Computed values

Gd4Zr3O12 in No. 1, (21-3)-oriented surface, Gd4Zr3O9-terminated, with 3 O beneath, from the bulk band edges by r2SCAN -> VBM depth below vacuum 5.77 eV
wurtzite GaN in No. 186, Li substituting for Ga paired with Be at an interstitial site by HSE06 (remark: Li_Ga–Be_i can rearrange into a lower defect) -> total magnetic moment in charge state +1 1 Bohr magnetons
Sr2(CN2)Cl2 in No. 12, Cl vacancy by DD-RSH-CAM (remark: further charges may be stable) -> E(0/1+) - E_VBM 4.89 eV, E_CBM - E(0/1+) 2.23 eV, E(1-/0) - E_VBM 5.90 eV, E_CBM - E(1-/0) 1.22 eV
La9Ru4In5 in No. 139, dilute Si solute by r2SCAN (remark: it replaces In; with a chemical potential of -0.9 eV for the replaced atom) -> heat of solution with respect to the pure elemental solute -1.10 eV
LaCuAl3 in I4mm, (101) surface, ending in Al over Cu and, on the other side, ending in La over Al and Al by r2SCAN -> averaged surface energy E_surf 1.55 J m⁻², average isotropic surface stress (positive = tensile) 0.5 N/m
Pr2O2Te in I4/mmm, Mg on Pr's site by HSE06 (remark: further charges may be stable; 4f levels left out) -> E(1-/0) - E_VBM 0.25 eV, E_CBM - E(1-/0) 2.12 eV
Hf3Si2 in No. 127, dilute As solute by r2SCAN (remark: it replaces Si; with a chemical potential of -1.33 eV for the replaced atom) -> heat of solution with respect to the pure elemental solute -1.74 eV
half-Heusler DyPdBi, Te substituting for Bi by r2SCAN with HSE06 band edges (remark: 4f levels left out) -> E(0/1+) - E_VBM 0.24 eV, E_CBM - E(0/1+) 0.00 eV